Calculations on near-interface oxygen vacancy in a-Al2O3/a-InGa3Zn2O8 (1.2 Å into the amorphous Al2O3 from interface 1) with HISS (remark: one site in one model; a nearby site is lower; a lower state of another sort isn't counted; includes a wider rearrangement of the stack; a lower structure may be missing; the same calculation in HSE06 missed its lab check) yield a +2/0 trap level above the valence band edge of amorphous InGa3Zn2O8 of 3.73 eV.
With HSE06, we obtain for a Ga vacancy with added H near the interface of amorphous HfO2 on amorphous InGa3Zn2O8 (3.0 Å into the amorphous InGa3Zn2O8 from interface 1) (remark: one site in one model; the glass itself may hold the carrier; the passivant doesn't stay bonded at the defect; the defect moves or rebonds away from this site; includes a wider rearrangement of the stack; an unsure charge correction; this method missed its lab check) a +4/+3 trap level above the valence band edge of amorphous InGa3Zn2O8 of 0.78 eV.